Simulation summary

4H-SiC, Mg_Si–Si_C pair, 4H host, defect with charge +4 and Cs point-group symmetry | HSE06 at r2SCAN's lattice (remark: further local modes may be missing) | ⟨d(Si–C)⟩ over 3 C neighbors of the defect Si: 1.842 Å